Simulation summary

| Formula | Space group | measured | Functional | Result |
|---|---|---|---|---|
| cubic Pb3CdSe4 | Pm-3m | - | r2SCAN+rVV10 | mass density 7.95 g/cm³; formation energy ΔEcp relative to the most competing phases 60 meV/atom; cohesive energy 3.30 eV/atom; N(EF) 0.07 per eV per atom |
| cubic Zr3HgO | Pm-3m | - | r2SCAN+rVV10 | mass density 9.18 g/cm³; formation energy ΔEcp relative to the most competing phases 86 meV/atom; cohesive energy 5.54 eV/atom; N(EF) 0.65 per eV per atom |
| rhombohedral CeAuAl4Ge2 | R-3m | - | r2SCAN | mass density 5.97 g/cm³; formation energy ΔEcp relative to the most competing phases -18 meV/atom; cohesive energy 4.21 eV/atom; N(EF) 0.60 per eV per atom |
| rhombohedral MgIn2N2 | R-3m | - | r2SCAN | mass density 6.43 g/cm³; formation energy ΔEcp relative to the most competing phases 12 meV/atom; cohesive energy 3.57 eV/atom |
| tetragonal Sc5Bi4Te | I4/m | - | PBEsol | mass density 7.64 g/cm³; formation energy ΔEcp relative to the most competing phases 5 meV/atom; N(EF) 0.31 per eV per atom |
| ScSb | P63/mmc | ScSb (Fm-3m): cohesive energy 4.01 eV per atom (heats of formation) | r2SCAN+rVV10 | mass density 5.45 g/cm³; formation energy ΔEcp relative to the most competing phases -197 meV/atom; cohesive energy 4.63 eV/atom; N(EF) 0.17 per eV per atom |
| Tb2TiO5 | Pnma | - | r2SCANh | mass density 6.87 g/cm³; formation energy ΔEcp relative to the most competing phases -22 meV/atom |
| BiGaO3 | Pcca | - | r2SCAN | mass density 7.80 g/cm³; formation energy ΔEcp relative to the most competing phases 16 meV/atom; cohesive energy 4.41 eV/atom |